Simulation summary

Within r²SCAN, Nb2GaC MAX phase (P63/mmc) is found to have a mass per unit volume of 7.69 g/cm3, an energy relative to the most stable decomposition products of -16 meV/atom, an E_coh per atom of 6.43 eV per atom and an electronic density of states at the Fermi level N(E_F) of 0.43 per eV per atom. Measurements on Nb2GaC (P63/mmc) find a density of 7.73 g/cm³.